## ordered In$_{1.5}$Ga$_{4.5}$Sn in #71
r²SCAN results
resistivity times mean free path along worst axis: 18.6 ×10⁻¹⁶ Ω m²